PET-OMAD-S (machine-learned potential) run on rhombohedral SnGeSTe (space group #160) finished: formation energy from the elements = -0.26 eV per atom